When Cu2BeI4 (space group No. 121) is calculated with r2SCANh, the calculated electronic band gap is 3.56 eV.

When Hg3Mg4O7 (space group No. 139) is calculated with AM05, the N(E) within ~0.4 eV of E_F is 0.088 states/eV per atom.

We ran PBEsol on SnZn2S2Se (space group No. 156) and found that its volume is 23.4 A^3/atom.

When SrRh2GeP (space group I4mm) is calculated with r2SCAN+rVV10, the E_f is -0.95 eV per atom.

We ran r2SCAN+D3(BJ) on Zn2CaSO6 (space group No. 148) and found that its volume is 10.9 A^3/atom.

We ran r2SCAN+SOC on Ga2In2Ba (space group No. 139) and found that its volume is 25.9 A^3/atom.

We ran rev-vdW-DF2 on In2S2Se (space group No. 71) and found that its E_f is -0.54 eV per atom.

We ran HSE06 on Sc2Se (space group P63mc) and found that its N(E) within ~0.2 eV of E_F is 0.837 states/eV per atom.

We ran LDA on silicon dioxide (space group No. 122) and found that its mean high-frequency relative permittivity is 2.237, its isotropically averaged refractive index n(λ → ∞) is 1.496 and its n_e − n_o is 0.004. Measurements on SiO2 (phase not stated) find an electronic permittivity of 2.3 (from n squared). Measurements on SiO2 (quartz) find a refractive index of 1.544 (white light). Measurements on SiO2 (quartz, P3121) find a size of the birefringence of 0.0091 (single crystal, at 589 nm, positive uniaxial).

When CdCuAgGeSe4 (space group No. 82) is calculated with PBEsol, the Hill-averaged shear modulus G_H is 19.10 GPa, the Young's modulus (Voigt–Reuss–Hill average) is 51.90 GPa, the elastic tensor component C11 is 78.66 GPa, the elastic tensor component C12 is 55.17 GPa, the elastic tensor component C13 is 53.11 GPa and the elastic tensor component C33 is 72.25 GPa.

We ran SCAN on zinc nitride fluoride (space group No. 141) (remark: doubtful: it includes the strain energy of another functional's geometry) and found that its E_f is -0.93 eV per atom.

When Cs2FrI2Br (space group No. 8) is calculated with r2SCAN, the E_f is -1.94 eV per atom.

We ran r2SCAN-L on Ni3ScB2 (space group No. 191) and found that its volume is 10.4 A^3/atom.

When ordered Zr2Sn0.5Ge0.5 (space group No. 74) is calculated with PET-OMat-S (machine-learned potential), the Hill-averaged shear modulus G_H is 37.87 GPa, the Young's modulus (Voigt–Reuss–Hill average) is 101.4 GPa, the max. Γ phonon freq. (computed cell) is 248.0 cm⁻¹, the excess enthalpy over a mechanical mixture of P4/nmm Zr2Ge and P4/nmm Zr2Sn is 24.92 meV per atom, the polycrystalline Poisson's ratio ν (Hill average) is 0.339 and the longitudinal sound velocity v_l (polycrystalline) is 4.682 km/s.

When cubic perovskite magnesium metastannate is calculated with HSE06 (remark: doubtful: two programs disagree under PBEsol), the calculated electronic band gap is 2.44 eV. As measured, MgSnO3 (phase not stated) has an optical gap of 3.38 eV (film, direct allowed, spray-deposited from 1:1 Mg:Sn solution, annealed at 500 C, Tauc plot).

When distrontium stannate (space group No. 64) (-1% (100) biaxial strain) is calculated with rigid-ion Morse (force field) (remark: doubtful; without LO-TO splitting), the highest-frequency Γ mode without LO–TO splitting is 768 cm⁻¹.

When Al4N2PSb (space group No. 6) (+1.5% strain applied along the [001] axis) is calculated with HSE12, the N(E) within ~0.2 eV of E_F is 0.093 states/eV per atom.

When Zr2Hf4Mg3 (space group No. 2) (external pressure of 3 GPa) is calculated with HSE06, the N(E) within ~0.2 eV of E_F is 0.383 states/eV per atom.

When Al2C (space group No. 164) is calculated with HISS, the N(E) within ~0.2 eV of E_F is 0.271 states/eV per atom.

We ran PBEsol+DMFT on La4NiAl3 (space group Pmm2) and found that its largest local d moment surviving at long times in the paramagnet is 0.069 Bohr magnetons, its largest instantaneous d-electron local moment is 1.006 Bohr magnetons and its quasiparticle mass enhancement is 1.039.

When vanadium hemicarbide (space group No. 166) (same cell size and shape as Mo2C) is calculated with r2SCAN, the average nearest-neighbor distance is 2.045 Å and the average nearest-neighbor distance at the 3-coordinate V site is 2.045 Å.

We ran r2SCAN+rVV10 on Ge3Se2S (space group No. 2) and found that its max. Γ phonon freq. (computed cell) is 301.2 cm⁻¹ and its excess enthalpy over a mechanical mixture of R-3m GeSe and R-3m GeS is 1.100 meV per atom.

When Cu2TaTi (space group No. 10) is calculated with PBEsol, the bulk modulus K is 151 GPa.

When KLiS (space group P4/nmm) is calculated with HSE06@PBE, the calculated electronic band gap is 4.26 eV.

When LZC (space group No. 148) is calculated with SevenNet-l3i5+D3(BJ) (machine-learned potential), the bulk modulus K is 14 GPa.

When ScZnAu4 (space group Cmmm) is calculated with PBEsol, the lowest zone-centre optic mode frequency (negative when imaginary) is 11.22 cm⁻¹.

We ran AM05 on AgAuSn (space group I4mm) (remark: without LO-TO splitting) and found that its highest-frequency Γ mode without LO–TO splitting is 161 cm⁻¹.

When Ag5Zn3Y2Ba2 (space group No. 1) is calculated with PET-OMat-S (machine-learned potential), the Hill-averaged shear modulus G_H is 15.40 GPa, the Young's modulus (Voigt–Reuss–Hill average) is 41.13 GPa, the max. Γ phonon freq. (computed cell) is 159.8 cm⁻¹, the excess enthalpy over a mechanical mixture of Immm BaYZn4 and Immm BaYAg4 is -10.37 meV per atom, the polycrystalline Poisson's ratio ν (Hill average) is 0.336 and the longitudinal sound velocity v_l (polycrystalline) is 3.105 km/s.

We ran PBEsol on Ti3MoRu2 (space group P4/mmm) and found that its volume is 14.5 A^3/atom.

When CoPd3 (space group P4/mmm) is calculated with SOGGA, the lowest zone-centre optic mode frequency (negative when imaginary) is 118.2 cm⁻¹.

We ran PBEsol on ordered Cd0.5Zn0.5AlInO4 (space group No. 8) (remark: doubtful) and found that its hole effective mass (harmonic mean over directions) is 1.354 mₑ.

When ZrTiNbN3 (space group P3m1) is calculated with r2SCAN, the N(E) within ~0.2 eV of E_F is 0.394 states/eV per atom.